{"formula": "CdGa4Sb4Se", "sg": "Cm", "xc": "HSE06", "calculated smallest direct gap [eV]": 0.74, "calculated Eg (with SOC) [eV]": 0.57, "ρ [g/cc]": 5.49, "energy relative to competing phases [meV atom⁻¹]": 28}
{"formula": "BiFeSb14Te24", "sg": "Cm", "xc": "r2SCAN+rVV10", "magnetic moment per atom [μ_B/atom]": 0.00}